* MgO [Fm-3m], B on Mg's site next to Na on Mg's site, charge +1, spin 1/2, about C1 symmetry, nucleus: Mg with 6 O at 2.02 to 2.15 Å, 2.02 Å from the atom with the most spin: PBEsol on HSE06 geometries (remark: the isotropic part lacks core polarization) ²⁵Mg isotropic hyperfine coupling constant 2.50 MHz, b(²⁵Mg) = (A∥ − a)/2 -0.19 MHz